When Ir3Zn8 [C2/m] is calculated with r2SCAN, the ΔH_f is -0.24 eV atom⁻¹.
When orthorhombic SrRa₃Te₄ [Cmmm, no. 65] is calculated with r2SCAN+rVV10, the ΔH_f is -1.98 eV atom⁻¹.
When monoclinic Cd₂Rb₃SbO₆ [C2/m, no. 12] is calculated with r2SCAN, the ΔH_f is -1.54 eV atom⁻¹.
We ran r2SCAN on orthorhombic Zn₅RhLa₂ [Cmcm, no. 63] and found that its ΔH_f is -0.44 eV atom⁻¹.
We ran r2SCAN+U+rVV10 on monoclinic Fe₂Rb₂I₇ [Cm, no. 8] and found that its ΔH_f is -0.79 eV atom⁻¹.
When monoclinic PuY₂LaS₄ [P2/m, no. 10] is calculated with r2SCAN, the ΔH_f is -2.30 eV atom⁻¹.
We ran r2SCAN+rVV10 on monoclinic BiAg₂SbTe₄ [P2/m, no. 10] and found that its ΔH_f is -0.14 eV atom⁻¹.
We ran r2SCAN on cubic PdSbF₆ [Fm3̄m, no. 225] and found that its ΔH_f is -2.02 eV atom⁻¹.
We ran r2SCAN on monoclinic CmTa₂O₇ [C2/m, no. 12] and found that its ΔH_f is -3.06 eV atom⁻¹.
When triclinic TlKS₄ [P1, no. 1] is calculated with r2SCAN+rVV10, the ΔH_f is -0.48 eV atom⁻¹.
When ScV6Sn4 [R-3m] is calculated with r2SCAN, the ΔH_f is -0.23 eV atom⁻¹.
We ran r2SCAN on monoclinic Ni₄Y₁₁Ge₆ [C2/m, no. 12] and found that its ΔH_f is -0.81 eV atom⁻¹.
We ran r2SCAN+rVV10 on monoclinic Ta₄PdCo₂S₁₂ [C2/m, no. 12] and found that its ΔH_f is -0.99 eV atom⁻¹.
When orthorhombic Sn₅Rh₃Sr₂ [Ibam, no. 72] is calculated with r2SCAN, the ΔH_f is -0.64 eV atom⁻¹.
When hexagonal Ir₄Zr₂P₃ [P6̄2m, no. 189] is calculated with r2SCAN, the ΔH_f is -1.05 eV atom⁻¹.
When CsPmSnS3 [P21/m] is calculated with r2SCAN+rVV10, the ΔH_f is -1.58 eV atom⁻¹.
When orthorhombic CuCo₃La₃ [Cmcm, no. 63] is calculated with r2SCAN, the ΔH_f is -0.01 eV atom⁻¹.
We ran r2SCAN+rVV10 on monoclinic Bi₂SmRb₃Te₆ [C2/m, no. 12] and found that its ΔH_f is -1.04 eV atom⁻¹.
We ran r2SCAN on hexagonal ordered Rb₀.₁₂₅Li₀.₈₇₅Ge [P6₃mc, no. 186] and found that its ΔH_f is -0.27 eV atom⁻¹.
When tetragonal Au₄Cu₄Ge [I4/mmm, no. 139] is calculated with r2SCAN, the ΔH_f is 0.06 eV atom⁻¹.
When tetragonal AlCuV₂ [I4/mmm, no. 139] is calculated with r2SCAN, the ΔH_f is -0.24 eV atom⁻¹.
When orthorhombic TiSbSe₃ [Pnma, no. 62] is calculated with r2SCAN+rVV10, the ΔH_f is -0.83 eV atom⁻¹.
When MgMnV(PO4)2F2 [P1] is calculated with r2SCAN+U, the ΔH_f is -2.68 eV atom⁻¹.
When ZnZrF6 [R-3] is calculated with r2SCAN, the ΔH_f is -3.48 eV atom⁻¹.
We ran r2SCAN on orthorhombic Ni₂CaPH [Cmcm, no. 63] and found that its ΔH_f is -0.76 eV atom⁻¹.
We ran r2SCAN on tetragonal CuNi₆V₂ [P4₂/mnm, no. 136] and found that its ΔH_f is -0.15 eV atom⁻¹.
We ran r2SCAN on orthorhombic RuCuO₄ [Pnc2, no. 30] and found that its ΔH_f is -0.85 eV atom⁻¹.
In the lab, Rb2S (Fm-3m) shows a formation enthalpy of -88 kcal/mol. We ran r2SCAN+rVV10 on antifluorite rubidium sulphide and found that its ΔH_f is -1.23 eV atom⁻¹.
We ran r2SCAN on β-zinc pyrovanadate and found that its ΔH_f is -2.22 eV atom⁻¹.
We ran r2SCAN on LaIrPdGe2 [P4/nmm] and found that its ΔH_f is -0.89 eV atom⁻¹.
When monoclinic Bi₃Pt₃NbMg₂ [Cc, no. 9] is calculated with r2SCAN, the ΔH_f is -0.52 eV atom⁻¹.
We ran r2SCAN on tetragonal GaZn₄Au₃Sr₂ [P4̄m2, no. 115] and found that its ΔH_f is -0.51 eV atom⁻¹.